formula; system; functional; remark; result
polar orthorhombic (Pca21) HfO₂ with Sc on 6.25% of the cation sites and V on 6.25% of the cation sites; no applied stress, Hf₂₈Sc₂V₂O₆₄ quasirandom supercell (one configuration), homogeneous reversal via polar-spacer layer interchange; HSE06 on r²SCAN+rVV10 geometries; "not checked against measurements; may be too low, as this method's own top may lie elsewhere; another path to the same state is lower"; activation barrier for ferroelectric switching 10.5 meV per formula unit
polar o-Hf₀.₅Zr₀.₅O₂ with 3.12% of the cations replaced by Sr and 1.56% of the O sites left vacant as compensation; (001) thin film, in-plane biaxial strain 0%, one Zr₁₆Hf₁₅SrO₆₃ quasirandom supercell, homogeneous ferroelectric switching with the path passing through the tetragonal polymorph; DFT-PBEsol; not checked against measurements; "activation barrier for ferroelectric switching 55.0 meV per formula unit; total energy change on polarization reversal with the dopant configuration frozen 26.0 meV per formula unit; ½ΔP on switching, c-axis component 49.2 μC/cm2"
wurtzite ZnO with Mn on 16.7% of the cation sites; stress-free, one quasi-random Zn40Mn8O48 cell, lowest unconstrained path found for polarization reversal in 48 formula units; DFT-PBEsol; "not checked against measurements; a structure has almost no gap, so the k-mesh may be too coarse; an electronic state is unsure"; activation barrier for ferroelectric switching 56.3 meV per formula unit
polar o-HfO₂ with 6.25% of the cations replaced by Gd and 1.56% of the O sites left vacant as compensation; (001) thin film, 0% epitaxial strain, one Hf₃₀Gd₂O₆₃ SQS supercell, lowest unconstrained path found for ferroelectric switching of 32 f.u.; DFT (LDA); "not checked against measurements; the path passes a structure below both polar states"; activation barrier for ferroelectric switching 33.8 meV per formula unit
polar o-Hf₀.₅Zr₀.₅O₂ with 12.5% of the cations replaced by Tm and 3.12% of the O sites left vacant as compensation; stress-free, single Hf₁₄Zr₁₄Tm₄O₆₂ special quasirandom structure, collective polarization reversal through the Pbcm intermediate with oxygen crossing the cation planes; DFT-PBEsol; not checked against measurements; "activation barrier for ferroelectric switching 165.4 meV per formula unit; total energy change on polarization reversal with the dopant configuration frozen 18.1 meV per formula unit; ½ΔP on switching, c-axis component 70.3 μC/cm2"
polar orthorhombic (Pca21) Hf₀.₅Zr₀.₅O₂ with Ge on 3.12% of the cation sites and Ti on 3.12% of the cation sites; stress-free, single Hf₁₅Zr₁₅GeTiO₆₄ special quasirandom structure, collective polarization reversal through the Pbcm intermediate with oxygen crossing the cation planes; DFT-PBEsol; not checked against measurements; "activation barrier for ferroelectric switching 146.4 meV per formula unit; total energy change on polarization reversal with the dopant configuration frozen -0.5 meV per formula unit; ½ΔP on switching, c-axis component 71.9 μC/cm2"
Pca2₁ HfO₂ with 12.5% Ti on the cation sites; (001) film, -2% biaxial strain, Hf₂₈Ti₄O₆₄ SQS cell, homogeneous polarization switching via Pbcm with O crossing the cation planes; DFT-PBEsol; not checked against measurements; "activation barrier for ferroelectric switching 119.3 meV per formula unit; total energy change on polarization reversal with the dopant configuration frozen 0.0 meV per formula unit; ½ΔP on switching, c-axis component 66.0 μC/cm2"
Pca2₁ ZrO₂ with 6.25% Ce on the cation sites; (001) thin film, in-plane biaxial strain +2%, one Zr₃₀Ce₂O₆₄ quasirandom supercell, homogeneous ferroelectric switching with the path passing through the tetragonal polymorph; DFT-PBEsol; "not checked against measurements; the tetragonal structure is no minimum here, so the path may pass by others"; "activation barrier for ferroelectric switching 34.8 meV per formula unit; total energy change on polarization reversal with the dopant configuration frozen 2.4 meV per formula unit; ½ΔP on switching, c-axis component 43.9 μC/cm2"